formula; symmetry; case; method; remark; A_iso(⁶⁹Ga) [MHz]; b(⁶⁹Ga) (axial hf term, A∥ = a + 2b) [MHz]
GaN; -; Pt-for-Ga substitution, charge +2, spin 1/2, about Cs symmetry, nucleus: Ga with 4 N at 1.92 to 2.01 Å, 3.28 Å from the atom with the most spin, mean of 2 alike; r2SCAN on HSE06 geometries; "the isotropic part lacks core polarization; in a test radical the isotropic part was over 25% off the all-electron value"; 19.5; 3.04
beta-Ga2O3; C2/m, #12; pair made of a Cl-for-O substitution and a Mg-for-Ga substitution, charge +1, spin 1/2, on the O site with 3 Ga at a mean 1.91 Å and the Ga site with 6 O at a mean 2.00 Å, about C1 symmetry, nucleus: Ga with 4 O at 1.81 to 1.92 Å, 1.92 Å from the atom with the most spin; DD-PBE0 on HSE06 geometries; the isotropic part lacks core polarization; -78.2; 2.27